Simulation summary

| Compound | System | Theory | Remark | Result |
|---|---|---|---|---|
| AlN (aluminum nitride) | Li_Al-Li_Al, in its lowest form at each charge | hybrid DFT (HSE06) | the spin is unsure; the pair may not be bound; its two charges lie on unlike sites or axes; not checked against measurements | (-1/-2) charge transition level above the VBM at -1.5% hydrostatic volume change 1.685 eV; (-1/-2) charge transition level above the VBM at +1.5% hydrostatic volume change 1.735 eV; ε(-1/-2) − E_VBM at -2% biaxial (001) strain 2.037 eV; ε(-1/-2) − E_VBM at +2% biaxial (001) strain 1.428 eV; thermodynamic transition level (-1/-2) relative to the valence band maximum, uniaxial stress along [100] giving -1% strain, energetically preferred orientation 1.870 eV; thermodynamic transition level (-1/-2) relative to the valence band maximum, uniaxial stress along [100] giving +1% strain, energetically preferred orientation 1.697 eV |
| amorphous oxide of In and Zn in the atomic ratio 1:1 | O atom (bonded to 2 In and 2 Zn; 2.70 Å from the defect) (the lower in coupling of 2 such) at an O vacancy with one H 4.6 Å away (charge -1; as H on metal; the missing O was bonded to 3 In and 1 Zn; the metals nearest to the vacant site are In at 1.7 Å, In at 2.3 Å, In at 2.5 Å, In at 2.5 Å and Zn at 3.5 Å) | LAK on r2SCAN geometries | such values missed their lab check; a learned potential made the glass; it may ionize in a larger cell; metals trap two of the electrons, and in HSE06 such forms are almost never as stable as charge +1 | ¹⁷O quadrupolar coupling constant C_Q -1.92 MHz |